According to DFT (r2SCAN), Pd3 Pt6 Ti1 in P21/m has a ΔE_f of -0.39 eV/atom.
At the DFT (r2SCAN) level, CaLa8Rh4 in C2/m shows a ΔE_f of -0.54 eV/atom.
At the DFT (r2SCAN) level, Rb2Sb4O11 in C2/m shows a ΔE_f of -1.68 eV/atom.
According to DFT (r2SCAN), YScZn2Sn2 in P63/mmc has a ΔE_f of -0.61 eV/atom.
According to DFT (r2SCAN), Ag2 Ca1 Ga2 Mg1 in P-3m1 has a ΔE_f of -0.31 eV/atom.
At the DFT (r2SCAN) level, Al1 Ga5 Zr4 in P4/m shows a ΔE_f of -0.59 eV/atom.
At the DFT (r2SCAN) level, Cl1 Cs1 F6 in R-3m shows a ΔE_f of -1.29 eV/atom.
At the r2SCAN+rVV10 level, La6Ge2Se3S in C2/m shows a ΔE_f of -1.93 eV/atom.
At the r2SCAN+rVV10 level, Sb4 Sc3 Y1 in Cmmm shows a ΔE_f of -1.19 eV/atom.
According to r2SCAN+rVV10, C15H11FN2O3S in P-1 has a ΔE_f of -0.22 eV/atom.
According to DFT (r2SCAN), As1 F6 K1 in R-3m has a ΔE_f of -2.64 eV/atom.
At the r2SCAN+rVV10 level, Ag1 Br6 Cs1 In1 in C2 shows a ΔE_f of -0.98 eV/atom.